Task: estimate the harmonic transition-state theory on r2SCAN+rVV10//rev-vdW-DF2 result for *C<sub>2</sub>H<sub>5</sub> + *O → *CH<sub>3</sub>CH + *OH on Rh(211) (remark: the same calculation in rev-vdW-DF2 missed its lab check on barriers; the slab's lower magnetic state isn't used).
Answer: 200 °C forward rate constant per site at unit coverages, log10(k/s⁻¹) 1.7, 300 °C forward rate constant per site at unit coverages, log10(k/s⁻¹) 3.5, 400 °C forward rate constant per site at unit coverages, log10(k/s⁻¹) 4.8 and 300 °C reverse rate constant per site at unit coverages, log10(k/s⁻¹) 0.4

Task: estimate the transition-state theory on RPBE//r2SCAN+rVV10 result for the reaction SnCl4(g) + H* → SnCl3* + HCl(g) (exchange with a surface group; the two bonds swap partners) at a surface Si atom on Si(110)-H surface (1.25 nm² cell) (remark: not checked against measurements).
Answer: base-10 logarithm of the per-site rate (s⁻¹, per free site) of barrier crossing from the gas at 1 Torr and 400 °C -16.1, base-10 logarithm of the per-site rate (s⁻¹, per free site) of barrier crossing from the gas at 1 Torr and 600 °C -11.8, base-10 logarithm of the per-site rate (s⁻¹, per free site) of barrier crossing from the gas at 1 Torr and 800 °C -9.1 and base-10 logarithm of the per-site rate (s⁻¹, per free site) of barrier crossing from the gas at 1 Torr and 1000 °C -7.2

Task: estimate the DFT-r2SCAN result for tetragonal Pd-Be compound Pd<sub>2</sub>Be in I4/mmm, no. 139 (remark: not checked against measurements).
Answer: total Fermi surface area, summed over both spins 33.6 Å⁻², mean Fermi velocity v<sub>F</sub> 9.49 ×10⁵ m/s and DOS at E<sub>F</sub> 0.294 states/(eV atom)

Task: estimate the RPBE//rev-vdW-DF2 result for the reaction Al(CH3)3* → Al(CH3)2* + CH3* on Al/Ni-terminated NiAl(110) precovered with 3.2 CH2CHCH2 per nm² (0.94 nm² cell) (remark: the saddle has no imaginary mode on a rigid slab; it binds differently on the clean surface).
Answer: coverage-induced shift of the transition-state energy from its clean-surface value, both relative to the gas phase 1.21 eV

Q: What does r2SCAN+rVV10 give for isopropoxodimethylaluminium adsorbed on pristine Ru(0001) (1.01 nm² cell)?
A: The E<sub>ads</sub> of the molecule (negative = bound) is -2.57 eV.

Q: What does DFT-HSE06 give for Pca2₁ ZrO<sub>2</sub> with 9.38% Ba on cation sites, compensated by vacancies on 4.69% of O sites (stress-free, one quasi-random Zr29Ba3O61 cell, single domain, axis 1 the long one and 3 along the polarization as counted from fluorite) (remark: not checked against measurements; the polar phase is strongly distorted)?
A: The piezoelectric constant e<sub>33</sub> is -1.01 C m⁻², the piezoelectric constant e<sub>31</sub> is -0.44 C m⁻², the piezoelectric constant e<sub>32</sub> is -1.10 C m⁻², the piezoelectric constant e<sub>15</sub> is 0.15 C m⁻² and the piezoelectric constant e<sub>24</sub> is 0.38 C m⁻².

Task: estimate the r2SCAN with half a core hole result for an O atom (neighbours Zn at 1.96 Å (which has 4 O), Ga at 1.99 Å (3 O), Zn at 2.00 Å (4 O), Zn at 2.09 Å (4 O); 3.05 Å from the defect) at an O vacancy (charge 0; the missing O was bonded to 1 In, 1 Ga and 1 Zn; nearest metals Ga at 1.5 Å, Zn at 1.7 Å, In at 2.4 Å, Zn at 3.2 Å and In at 3.7 Å) in amorphous phase of In-Ga-Zn-O with 5:1:6 cation stoichiometry (1 eV broadening, energy scale calibrated to ZnO's measured peak) (remark: not checked against measurements; a learned potential made the glass).
Answer: peak absorption cross section at the oxygen K edge (1st peak out of 2) 1.41 Mb and X-ray absorption cross-section σ at the 2nd of 2 O K-edge peaks 0.47 Mb

Q: What does rev-vdW-DF2 give for SiClI<sub>2</sub> on Si-terminated Mo<sub>3</sub>Si(110)?
A: The net Bader charge of the adsorbate is -0.34 e, the change in work function due to adsorption of one adsorbate per 1.35 nm² is 0.14 eV and the maximum harmonic vibrational wavenumber of the adsorbate is 495 cm⁻¹.

Q: What does CCSD(T) with measured sublimation enthalpies and rev-vdW-DF2's formation energy of the solid give for the reaction MoOCl4(g) + 11/4 SiH3CH3(g) → MoSi2(s) + 3/4 SiCl4(g) + CO(g) + 17/4 H2(g) + 7/4 CH4(g) + HCl(g)?
A: The enthalpy of reaction at 298 K is -3.63 eV.

Task: estimate the DFT-HSE06 result for V_O + 2H near the interface of a-Al<sub>2</sub>O<sub>3</sub> on bixbyite In<sub>2</sub>O<sub>3</sub>(001) (5.2 Å into the amorphous Al2O3 from interface 1) (remark: one site in one model; a nearby site is lower; a lower state of another sort isn't counted; a lower structure may be missing; the passivant doesn't stay bonded at the defect; includes a wider rearrangement of the stack; not checked against measurements).
Answer: binding energy (positive if bound) relative to 2 free H atoms (Fermi level at the VBM of bixbyite In2O3) 11.21 eV and binding energy (positive if bound) relative to 2 free H atoms (Fermi level at mid-gap of bixbyite In2O3) 8.61 eV

Q: What does DFT-r2SCAN give for the Σ59 (7-13)[11-2] symmetric tilt grain boundary in diamond-cubic Ge (remark: not checked against measurements)?
A: The grain-boundary energy, γ<sub>GB</sub> is 0.643 J/m2 and the V<sub>exc</sub>/A is 0.07 Å.

Q: What does r2SCAN+rVV10 give for a freestanding (112)-oriented tetragonal Hf<sub>0.5</sub>Zr<sub>0.5</sub>O<sub>2</sub> (P42/nmc) thin film with a thickness of 8 cation layers (indexed on a 3.6 × 3.6 × 5.2 Å cell, Hf and Zr in alternate planes, with 3 H2O taken up on each face per 37 Å² cell) (remark: not checked against measurements; it may have no barrier to the lower form; some molecules are loosely bound and turn easily; sensitive to the arrangement of H; only metastable; the k-mesh can miss a band edge)?
A: The average ionization potential of the two surfaces is 7.26 eV, the electron affinity χ (two-surface average) is 2.21 eV and the theoretical band-gap energy (counting any surface states) is 5.0 eV.

Q: What does DFT-HSE06 give for F_Se in free-standing monolayer 1T-PtSe<sub>2</sub> (remark: a hybrid suits the metal reservoir poorly; not checked against measurements)?
A: The neutral defect formation energy referenced to F<sub>2</sub> gas and solid Se is -0.50 eV.

Q: What does ωB97M-V//ωB97X-D3(BJ) give for gaseous Rh(OH)2 (name: dihydroxorhodium) (remark: not checked against measurements; a ground state's spin is unsure)?
A: The adiabatic ionization potential is 9.16 eV.

Task: estimate the RPA+rSE@PBEsol//r2SCAN+rVV10 result for RuCp2 adsorbed on Si0.5Ge0.5(100)-(2×1), with one H on each dimer atom (coverage 0.82 per nm², intact) (remark: not checked against measurements; one random arrangement of the alloy).
Answer: E<sub>ads</sub> (negative for stable adsorption) -0.56 eV

Q: What does DFT-HSE06 give for O vacancy with added Cl near the amorphous SiO<sub>2</sub>/amorphous InGaZnO<sub>4</sub> interface (model 2) (3.2 Å into the amorphous InGaZnO4 from interface 1) (remark: one site in one model; a nearby site is lower; a lower state of another sort isn't counted; a lower structure may be missing; not checked against measurements)?
A: The Cl binding energy with E<sub>F</sub> at the valence band edge of a-InGaZnO<sub>4</sub> (free-atom reference, positive = bound) is 1.34 eV and the binding energy of Cl relative to a free Cl atom (positive if bound), Fermi level at midgap of amorphous InGaZnO<sub>4</sub> is 2.65 eV.

Q: What does transition-state theory on r2SCAN+rVV10 give for the reaction SiMe3(NMe2) → SiMe3* + NMe2* (with further changes of bonds; SiMe3(NMe2) = (dimethylamino)trimethylsilane) on Co(0001) slab carrying a complete H adlayer in the fcc hollows (0.84 nm² cell, gas at 10 Pa) (remark: this method missed its lab check on sticking probabilities; a product has no bond to the surface, and might desorb; another reaction may be faster; other bonds change too; the product can fall back, so it assumes a further step that takes 1 s; with estimated vibrations)?
A: The log10 of the net turnover frequency in s⁻¹ at 150 °C, neglecting competing reactions is -27.1, the log10 of the net turnover frequency in s⁻¹ at 250 °C, neglecting competing reactions is -24.4, the log10 of the net turnover frequency in s⁻¹ at 350 °C, neglecting competing reactions is -22.6 and the log10 of the net turnover frequency in s⁻¹ at 450 °C, neglecting competing reactions is -21.2.

Q: What does DFT-HSE06 give for N on Te's site in free-standing monolayer 2H-WTe2 (remark: not checked against measurements)?
A: The neutral defect formation energy referenced to N<sub>2</sub> gas and solid Te is 0.89 eV.

Task: estimate the CCSD(T)//ωB97X-D3(BJ) result for the dissociative (e,2e) reaction of gas-phase MnBr<sub>2</sub> leading to neutral MnBr and the Br⁺ ion (remark: not checked against measurements).
Answer: thermochemical onset at 0 K 15.57 eV

Task: estimate the ωB97M(2)//PBE0-D3(BJ) result for the gas-phase reaction Ni(Me-amd)2 → Ni(Me-amd)(CH3) + CH3NCNCH3 (Me-amd: N,N'-dimethylacetamidinate) (remark: the same calculation in ωB97M-V missed its lab check on main-group barriers; the saddle lies below the separated products; a bond opens before this saddle, over an unknown barrier; the products need a change of spin).
Answer: ΔH‡ at 298 K for one step 202.3 kJ/mol

Task: estimate the rev-vdW-DF2//r2SCAN+rVV10 result for the etch step *AlF + *F → AlF2(g) (the Al is an adatom, and takes F from the terrace) on RuAl(110) with 4.0 fluorine atoms per square nanometre on the terrace (1.00 nm² cell) (remark: not checked against measurements; a higher saddle may lie on the way; its electronic state is in doubt; r2SCAN+rVV10's magnetism here may be an artefact; the open-shell product is less sure).
Answer: overall barrier height with desorption, max(E<sub>j</sub> − E<sub>i</sub>) for state j after state i 3.23 eV

Task: estimate the r2SCAN-D4//ωB97X-D3(BJ) result for the process e⁻ + SbCl<sub>2</sub>(SH) → SbCl<sub>2</sub>⁻ + SH (DEA, gas phase) (remark: not checked against measurements; a ground state's spin is unsure).
Answer: thermochemical onset at 0 K 0.81 eV

Task: estimate the ωB97M-V//ωB97X-D3(BJ) result for the gas-phase dissociative electron attachment e⁻ + SiMe → Si⁻ + CH3 (remark: not checked against measurements).
Answer: thermochemical onset at 0 K 1.75 eV

Q: What does optB88-vdW//r2SCAN+rVV10 give for the reaction [C7H17NO2Si]H* + Ru(EtCp)2 → [C7H17NO2Si]Ru(EtCp)* + EtCpH (Ru(EtCp)2 = bis(ethylcyclopentadienyl)ruthenium) at a full inhibitor layer of (3-aminopropyl)triethoxysilane (bound by APTES + H* → SiC7H18NO2* + C2H6O; 1.4 per nm²), less one molecule per cell, on amorphous SiO<sub>2</sub> with 4.1 OH/nm² (1.45 nm² cell) (remark: not checked against measurements; an unconfirmed saddle; one patch of a glass that a learned potential made; the slab has a lower form)?
A: The energy of the transition state with respect to the separated reactants is 1.42 eV and the activation barrier relative to the adsorbed state is 2.91 eV.